Calculated properties

According to PBEsol ΔSCF on r2SCAN+rVV10 geometries, a surface Zn atom (bonded to 3 O, and to O of the adsorbate; 1.2 Å below the adsorbate-free surface's top heavy atom) beside reacted H2O2 (split into HO2 (on Zn) and H (on O)) on hydroxylated (0001) slab of wurtzite ZnO (bridging OH: 5.6 nm⁻²) (adsorbate coverage of 0.92 per nm²) (remark: the slab has an unscreened polarization field; the slab's own field lowers the top's lines by roughly 0.2 eV against the substrate's; its calibration, in a metal, may not carry over; other products may be lower) has a binding energy E$_{b}$ of the zinc 2p3/2 level with respect to the vacuum level of the surface without adsorbates (calibrated to one measured line) of 1024.15 eV.